Calculations on SnSi5C6 [Cm] with GFN1-xTB (tight binding) yield a conduction-band effective mass of 0.44 m_0.

Calculations on monoclinic YAl2GaN4 [P2/m, No. 10] with LDA yield a conduction-band effective mass of 0.26 m_0.

With rVV10, we obtain for trigonal Sn4Se7S [P3m1, No. 156] (remark: doubtful: the gap is so narrow that the bands may be inverted) a conduction-band effective mass of 0.27 m_0.

With GLLB-SC, we obtain for trigonal Si3SnC2 [P321, No. 150] a conduction-band effective mass of 0.41 m_0.